Computed values

Task: estimate the r²SCAN result for TiV2Ru [F-43m].
Answer: formation energy -0.31 eV atom⁻¹

Task: estimate the PBEsol result for TiNbGe2Si2 [C2].
Answer: formation energy -0.55 eV atom⁻¹

Q: What does PET-OMat-S (machine-learned potential) give for Cu$_3$Pt$_2$Ba [P6/mmm]?
A: The formation energy is -0.28 eV atom⁻¹.

Q: What does RPA@PBEsol give for 2H-niobium(IV) selenide [P6$_3$/mmc] (remark: doubtful: it includes the strain energy of another functional's geometry)?
A: The formation energy is -0.94 eV atom⁻¹.

Task: estimate the AM05 result for Cu$_3$La$_2$Ge [Pmm2].
Answer: formation energy -0.35 eV atom⁻¹

Task: estimate the HSE06 result for SnCuRuMg [F$\bar{4}$3m].
Answer: formation energy -0.12 eV atom⁻¹

Task: estimate the HSE06 result for SnCuScMg [F$\bar{4}$3m].
Answer: formation energy -0.30 eV atom⁻¹

Task: estimate the MS0 result for Pd$_2$Ca$_3$ [Immm].
Answer: formation energy -0.54 eV atom⁻¹

Q: What does revTPSS give for TaTi$_2$Si$_2$ [P4/mbm]?
A: The formation energy is -0.85 eV atom⁻¹.

Task: estimate the SCAN+rVV10 result for Ag3Hg2In3Te8 [P-4] (remark: doubtful: it includes the strain energy of another functional's geometry).
Answer: formation energy -0.23 eV atom⁻¹

Q: What does LDA give for NaKRbAs [F$\bar{4}$3m]?
A: The formation energy is -0.37 eV atom⁻¹.

Q: What does LAK give for AuAt [F$\bar{4}$3m]?
A: The formation energy is -0.26 eV atom⁻¹.

Q: What does HSE06 give for manganese diphosphide [P6/mmm] (remark: not the ground state)?
A: The formation energy is 0.37 eV atom⁻¹.

Q: What does r2SCAN+SOC give for ZrOsGa [P-62m] (remark: doubtful: it includes the strain energy of another functional's geometry)?
A: The formation energy is -0.61 eV atom⁻¹.

Q: What does optB88-vdW give for Zn$_2$Li$_2$RbCsS$_4$ [C2]?
A: The formation energy is -1.28 eV atom⁻¹.

Q: What does r²SCAN give for AlGaLi$_2$Se$_4$ [I$\bar{4}$2m]?
A: The formation energy is -1.14 eV atom⁻¹.

Task: estimate the r²SCAN result for Zn$_5$Se$_3$STe [Cm].
Answer: formation energy -0.80 eV atom⁻¹

Q: What does MACE-MPA-0 (machine-learned potential) give for monocalcium gallate [P2$_1$/m]?
A: The formation energy is -2.34 eV atom⁻¹.

Task: estimate the r²SCAN result for C$_5$Si$_3$ [Pm].
Answer: formation energy 0.09 eV atom⁻¹

Q: What does rVV10 give for dipalladium silicide [Immm]?
A: The formation energy is -0.41 eV atom⁻¹.
As measured, Pd2Si (P-62m) has a formation enthalpy of -240.2 kJ/mol.

Task: estimate the r²SCAN result for Sb$_3$Al$_2$PAs$_4$ [R3m].
Answer: formation energy -0.07 eV atom⁻¹

Q: What does LDA give for NbPd2Al3 [P4/mmm] (remark: doubtful: it includes the strain energy of another functional's geometry)?
A: The formation energy is -0.71 eV atom⁻¹.

Q: What does MS0 give for SnFe3Ge2 [P6/mmm]?
A: The formation energy is -0.11 eV atom⁻¹.

Task: estimate the PBEsol result for BeCdSSe [Pmn2$_1$].
Answer: formation energy -0.71 eV atom⁻¹